Computed values

* reaction AlH3(N(CH3)3)* → AlH3* + N(CH3)3* on Al/Ir-terminated IrAl(110) precovered with 9.8 F per nm², surface cell area 1.02 nm²: optB88-vdW//rev-vdW-DF2 (remark: the same calculation in rev-vdW-DF2 missed its lab check on clean surfaces' barriers; the layer has a lower arrangement that the search missed; the surface itself rearranges; counts from the reactant's rearranged layer; the search may have missed a lower arrangement of the layer; may include a further rebuilding of the surface; no saddle was found on the path) energy of the proposed path's top relative to the gas-phase reactant -3.93 eV
* atomic C adsorbed on Mo(110) precovered with 6.2 I per nm², 1.12 nm² cell: RPBE//rev-vdW-DF2 (remark: the same calculation in rev-vdW-DF2 missed its lab check on clean surfaces) formation energy (against CH4(g) and H2(g)) 1.58 eV, change in adsorption energy from the clean surface (positive if weaker) 0.30 eV
* bare (111)-oriented Ir, band of the symmetric C-H stretch of CH3 bonded to Pt (2 modes per cell) at the reacting site after the step Pt(MeCp)Me3 → Pt(MeCp)Me2* + Me*, cell area 1.0 nm²: r²SCAN+rVV10 (remark: not checked against measurements; other bonds also changed, which the equation doesn't show; the product may have lower forms) infrared intensity (per cell, field normal to the surface) 22 km/mol
* diamond cubic silicon, substitutional C next to substitutional C (CSi–CSi), overall spin moment 1 μB when the defect charge is -1, 0 μB when it is -2: HSE06 hybrid DFT (remark: the pair isn't bound at some charges) mass-weighted displacement ΔQ between the charge states (-1/-2) 0.92 amu^½ Å, largest displacement of an atom between the charge states (-1/-2) 0.12 Å
* vitreous CaMgSi₂O₆, one H2 molecule, static, min.-energy site, 1 cell, d(center–nearest atom) = 2.13 Å in pristine glass, min. contact d(H···O) = 2.17 Å: r²SCAN+rVV10 (remark: a learned potential made the glass; bonds of the glass change) harmonic wavenumber of the guest with the glass held still (highest mode) 4200 cm-1, harmonic wavenumber of the guest with the glass held still (2nd highest mode) 760 cm-1, harmonic wavenumber of the guest with the glass held still (3rd highest mode) 630 cm-1, harmonic wavenumber of the guest with the glass held still (4th highest mode) 590 cm-1, harmonic wavenumber of the guest with the glass held still (5th highest mode) 390 cm-1, harmonic wavenumber of the guest with the glass held still (6th highest mode) 280 cm-1
* Pt₂Al₃ [P3̄m1, no. 164], isolated [21̄1̄0] wire in vacuum, 0.58 nm in diameter,, 7 atoms per unit cell, composition Al₄Pt₃: r2SCAN meta-GGA (remark: magnetic here, unlike the bulk, perhaps spuriously) mean change in bond length on relaxing from the ideal cut -2.5 %, largest distance between nuclei across the wire 4.5 Å
* hydroxylated α-Al₂O₃(0001) (15.3 bridging OH/nm²), O atom (bonded to C and In; accepting an H bond from O; one of 6 alike) of intact adsorbed In(acac)3, adsorbed at an areal density of 0.73/nm²: r²SCAN on r²SCAN+rVV10 geometries Bader charge of O (ground state) -1.23 e, Bader charge of O (with the core hole, counting its charge) -0.74 e, adsorbate's gain of Bader electrons with the core hole (which overstates the charge transfer) 0.12, range of the initial-state O 1s shifts over the like atoms (highest less lowest) 0.23 eV
* amorphous In-Ga-Zn oxide (In:Ga:Zn = 1:1:2), Zn atom (with a share of the trapped electrons; neighbours O at 2.03 and 2.06 Å; H at 1.72 Å; nearest metal Zn at 2.42 Å; 1.52 Å from the defect) at an O vacancy with one H 2.4 Å away (charge -1; as H on metal; the missing O was bonded to 1 In, 1 Ga and 2 Zn; the metals nearest to the vacant site are Zn at 1.5 Å, Zn at 1.6 Å, In at 2.0 Å, Ga at 3.0 Å and Ga at 3.6 Å): r2SCAN meta-GGA (remark: such values missed their lab check; a learned potential made the glass; it may ionize in a larger cell; metals trap two of the electrons, and in HSE06 such forms are almost never as stable as charge +1; includes a lasting rearrangement of the glass) quadrupole coupling C_Q of ⁶⁷Zn -11.9 MHz, field-gradient asymmetry η 0.51
* oxygen vacancy in amorphous In–Ga–O (In:Ga = 1:2), EF = EC, 32 sampled sites capable of trapping electrons: DD-PBE0 (remark: a learned potential made the glass; not checked against measurements) share of sites whose stable charge is +2 22 %
* rutile germania, B in an interstitial position (Bᵢ), defect charge +3, concentration 1e20 cm⁻³, carrier-phonon scattering not included: r²SCAN + T-matrix and Boltzmann transport (remark: this method missed its lab check on dopants that give free carriers; the defect's scattering is probably a little low) lattice thermal conductivity at 300 K (perpendicular to c) 31.6 W/(m K), lattice thermal conductivity at 300 K (along c) 48.0 W/(m K)
* zinc-blende ZnSe [F-43m], In on Zn's site next to a vacancy of Se, charge +1, atom: Se with 3 Zn at 2.43 to 2.47 Å and 1 In at 2.84 Å, 2.8 Å from the defect: PBEsol ΔSCF on r²SCAN geometries (remark: such values missed their lab check, which had only other elements) core-level Se 3d binding-energy shift (relative to the perfect crystal) 0.05 eV
* SiHCl2 adsorbed on Si-terminated tetragonal WSi2(112) precovered with 14.5 F per nm², 1.24 nm² cell: RPBE//rev-vdW-DF2 (remark: the same calculation in rev-vdW-DF2 missed its lab check on clean surfaces; the surface itself rearranges; the layer rearranges into a higher form than its reference, and a lower one may exist; an adsorbed state may be short-lived; the layer has a lower arrangement that the search missed; may include a further rebuilding of the surface) change in adsorption energy from the clean surface (positive if weaker) 1.56 eV
* non-crystalline In–Ga–Zn oxide with [In]:[Ga]:[Zn] = 1:3:2, Ga atom (bonded to 4 O at 1.80 to 1.87 Å), quenched structure 8, no defects: HSE06 on r²SCAN geometries (remark: such values missed their lab check; a learned potential made the glass) quadrupole coupling C_Q of ⁷¹Ga -15.6 MHz
* amorphous In-Ga-Zn oxide (In:Ga:Zn = 3:2:1), In atom (bonded to 6 O at 2.08 to 2.35 Å), defect-free, quenched sample 3: HSE06 on r²SCAN geometries (remark: such values missed their lab check, which had only other elements; a learned potential made the glass) quadrupole coupling C_Q of ¹¹⁵In -252 MHz
* SrZrO₃ perovskite with 2 N on O sites and 1 oxygen vacancy per 8 f.u., lowest-energy configuration found, zero stress, space group P1, pseudocubic axes with a ≤ b ≤ c: PBEsol on r²SCAN+rVV10 geometries (remark: not checked against measurements) mean Born effective charge of O along a -2.90 e, mean Born effective charge of O along b -2.64 e, mean Born effective charge of O along c -2.85 e, mean Born effective charge of N along a -1.95 e, mean Born effective charge of N along b -3.57 e, mean Born effective charge of N along c -3.52 e
* titanium monosilicide [Pnma, no. 62], vacancy-mediated migration of Cr, on the Ti site, paired with a V_Ti, axes b < c < a: PBEsol on r²SCAN geometries (remark: not checked against measurements; activation energies built on it missed their lab check) migration barrier (along [010]) 3.22 eV, upper bound on the migration barrier (in all three dimensions) 3.74 eV, top of the highest hop in which the guest moves (above the lowest guest-vacancy pair) 2.92 eV
* vitreous WO₃, reaction W-O + H2O → W-OH + H-O of one molecule with one W-O bond, before gas exposure, at one 1.76 Å bond chosen for a low TS, where the attacked W is 5-fold coordinated by O and the leaving O is 2-fold coordinated by W with a bond angle of 126°: r²SCAN+rVV10 (remark: a learned potential made the glass; its cells are open ones, with large voids) Bader charge of the attacked W 2.94 e, Bader charge of the leaving O -1.01 e
* gas-phase abstraction Cu(Me-amd) + NH₂ → Cu(CH₃NC(CH₂)NCH₃) + NH₃, Me-amd: N,N'-dimethylacetamidinate: r²SCAN-D4//ωB97X-D3(BJ) (remark: the same calculation in ωB97M-V missed its lab check on activation energies; the saddle lies below the separated products) activation enthalpy at 298 K (from separated reactants, doublet path) -62.6 kJ/mol
* AlN(101̄0) (clean surface), As atom (in AsH2; bonded to 2 H, and to 2 Al of the surface) of reacted AsH3 (split into AsH2 (on Al) and H (on N)), adsorbed at an areal density of 1.08/nm²: r²SCAN ΔSCF on r²SCAN+rVV10 geometries (remark: not checked against measurements; other products may be lower) core-level As 3d5/2 binding-energy shift (relative to As bonded to 3 H in gaseous AsH3) -2.38 eV, initial-state part of the As 3d5/2 shift (relative to As bonded to 3 H in gaseous AsH3) -0.13 eV, final-state (screening) part of the As 3d5/2 shift (relative to As bonded to 3 H in gaseous AsH3) -2.25 eV
* monoclinic hafnia [P2₁/c, no. 14], Ir in an interstitial position (Irᵢ), charge 0, spin 1/2, about C1 symmetry, nucleus: O with 4 Hf at 2.06 to 2.38 Å, 2.54 Å from the atom with the most spin: HSE06 hybrid DFT (remark: this charge is never the stable one) principal ¹⁷O hyperfine value (smallest in size) -6.37 MHz, principal ¹⁷O hyperfine value (middle in size) -6.66 MHz, principal ¹⁷O hyperfine value (largest in size) -14.1 MHz, core-polarization part of the isotropic ¹⁷O hyperfine coupling 1.76 MHz
* amorphous In-Zn oxide (In:Zn = 5:1), O atom (bonded to 4 In at 2.11 to 2.46 Å), defect-free, quenched sample 3: HSE06 on r²SCAN geometries (remark: such values missed their lab check; a learned potential made the glass) quadrupole coupling C_Q of ¹⁷O 3.63 MHz
* bare (100)-oriented TiN surface, ordered monolayer of the carboxylic acid C19H38O2 (R-COOH → RCOO* + ½ H2, R = octadecyl), molecules packed at 3.74 per nm², 1 to a cell: BEEF-vdW on rev-vdW-DF2 geometries (remark: not checked against measurements) reaction energy per molecule (from the uncoated surface and the gas, negative if favourable) -3.37 eV, work function of the uncoated surface 3.15 eV
* amorphous In-Ga-Zn oxide (In:Ga:Zn = 4:1:1), O atom (bonded to 2 In and 1 Zn; 3.34 Å from the defect) at an O vacancy (charge +2; the missing O was bonded to 2 In and 1 Zn; nearest metals In at 2.3 Å, Zn at 2.4 Å, In at 2.6 Å, Zn at 2.9 Å and In at 3.1 Å): LAK on r²SCAN geometries (remark: such values missed their lab check; a learned potential made the glass) quadrupole coupling C_Q of ¹⁷O 5.47 MHz
* beta-gallium(III) oxide [C2/m, no. 12], Au dopant on a Ga site (AuGa), gallium site having 6 oxygen neighbours, mean distance 2.00 Å, excess of spin-up over spin-down worth 0 μB at charge 0 and 1 μB at charge -1: r2SCAN meta-GGA (remark: such values missed their lab check) relaxation energy (charge 0, from the geometry of charge -1) 1.16 eV, Huang Rhys factor (charge 0, from the geometry of charge -1) 26, effective phonon energy (charge 0, along the 0/-1 configuration coordinate) 39 meV, relaxation energy (charge -1, from the geometry of charge 0) 1.22 eV, Huang Rhys factor (charge -1, from the geometry of charge 0) 31, effective phonon energy (charge -1, along the 0/-1 configuration coordinate) 33 meV